We ran RPBE on r2SCAN+rVV10 geometries on lone Y atom on a substrate-free pristine hexagonal bilayer SiO$_{2}$ membrane (remark: the same calculation in r2SCAN+rVV10 missed its lab check; the path didn't fully converge) and found that its energy relative to the free atom (at the transition state for passing through) is 1.71 eV. When one tantalum atom on a suspended hexagonal BN single layer with one nitrogen monovacancy is calculated with rev-vdW-DF2 on r2SCAN+rVV10 geometries (remark: the same calculation in r2SCAN+rVV10 missed its lab check), the energy relative to the free atom (at the transition state for passing through) is -2.86 eV and the energy relative to an adatom on the pristine sheet (at the transition state for passing through) is -2.19 eV. When one S atom on free-standing monolayer h-BN with a divacancy is calculated with r2SCAN+rVV10 (remark: r2SCAN+rVV10 missed the one such barrier measured; bonds of the sheet break open; the top is no saddle, but the path's highest minimum), the energy relative to the free atom (at the transition state for passing through) is -6.74 eV and the energy relative to an adatom on the pristine sheet (at the transition state for passing through) is -5.99 eV. We ran rev-vdW-DF2 on r2SCAN+rVV10 geometries on Fe adatom on free-standing graphene with a divacancy having 4 edge C atoms substituted by O (remark: the same calculation in r2SCAN+rVV10 missed its lab check; a lower path may be missing) and found that its energy relative to the free atom (at the transition state for passing through) is -0.51 eV and its energy relative to an adatom on the pristine sheet (at the transition state for passing through) is 0.04 eV. When an individual Se atom on a suspended single-layer h-BN membrane with an isolated boron monovacancy is calculated with RPBE-D3(0) on r2SCAN+rVV10 geometries (remark: r2SCAN+rVV10 missed the one such barrier measured; partly strain, at r2SCAN+rVV10's lattice constant), the energy relative to the free atom (at the transition state for passing through) is -2.01 eV and the energy relative to an adatom on the pristine sheet (at the transition state for passing through) is -1.60 eV. We ran RPBE on r2SCAN+rVV10 geometries on Hf single atom + V_Se(top) in free-standing InSe monolayer (remark: the same calculation in r2SCAN+rVV10 missed its lab check; may not be converged; the atom pulls one of the sheet's from its place; the highest hop lies on one face, not in the crossing) and found that its energy relative to the free atom (at the transition state for passing through) is -3.42 eV and its energy relative to an adatom on the pristine sheet (at the transition state for passing through) is 0.81 eV. We ran RPBE on r2SCAN+rVV10 geometries on single Li atom on Se-deficient freestanding monolayer 1T-HfSe$_{2}$, one Se atom removed from the top surface (remark: the same calculation in r2SCAN+rVV10 missed its lab check; may not be converged) and found that its energy relative to the free atom (at the transition state for passing through) is -0.56 eV and its energy relative to an adatom on the pristine sheet (at the transition state for passing through) is 1.89 eV. We ran r2SCAN+rVV10 on Re adatom on a free-standing graphene sheet with a C monovacancy edged by 3 N dopants, one on each rim site (remark: this method missed its lab check; a second code binds it more weakly) and found that its energy relative to the free atom (at the transition state for passing through) is -2.07 eV.